DFT results

Calculations on Si3H8 adsorbed on Si-terminated NiSi2(111) precovered with 5.2 CH2CHCH2 per nm² (1.15 nm² cell) with rev-vdW-DF2 (remark: the surface itself rearranges; the layer has a lower arrangement that the search missed; the search may have missed a lower arrangement of the layer) yield a r_max(Si–H), adsorbate-internal bonds of 1.50 Å and a r(Si–Si) within the adsorbate of 2.35 Å.